Calculated properties

Formula  Space group  Method  Remark  E_f [eV atom⁻¹]  expt.
AlZrNi2In  No. 65  DFT (LDA)  -  -0.38  -
MnFeO3  No. 161  DFT (LDA)  not the ground state; doubtful: it includes the strain energy of another functional's geometry  -1.67  -
ReRu3  No. 194  optB88-vdW  doubtful: it includes the strain energy of another functional's geometry  -0.06  -
Ga2Al3Sb4As  R3m  DFT-PBE  -  -0.20  -
rock-salt EuO  -  DFT-PBEsol  -  -2.94  formation enthalpy -589.9 kJ/mol (cubic, 298 K)
Hg2SSe  P3m1  PET-MAD-S 1.6 (machine-learned potential)  -  -0.23  -
GaAlO3  No. 8  revPBE  -  -2.32  -
Cs2CdCl3F  No. 107  SevenNet-l3i5 (machine-learned potential)  -  -1.86  -